DFT results

Within r2SCAN, Mg at the Σ17 (530)[001] symmetric tilt grain boundary in bcc Mo (most stable site, one solute atom per 0.87 nm²) is found to have a shortest Mg-Mo distance from the solute of 2.73 Å, a Bader charge of solute Mg of 1.56 e and a volume of the Voronoi polyhedron around the Mg solute of 17.3 Å3.